Computed values

compound; space group; theory; remark; net spin moment [μ_B/atom]
CsSc4Ir12Zn2Ge2; I4/mmm; DFT (r2SCAN); -; 0.0
hexagonal Ni2SnTe2; P63/mmc; DFT (r2SCAN); -; 0.0
triclinic SrY2Si3O10; P-1; DFT (r2SCAN); -; 0.0
SrZnSbF; P4/nmm; DFT (r2SCAN); -; 0.0
ZnGa2GeN4; Pmn21; hybrid DFT (HSE06); -; 0.0
tetragonal TmTa2Pt15Sn2; P4/mmm; DFT (r2SCAN); 4f moments left out; 0.0
hexagonal Ti5AlSb3; P63/mcm; DFT (r2SCAN); -; 0.0
monoclinic W(NH3)O3; Pc; r²SCAN+rVV10; -; 0.0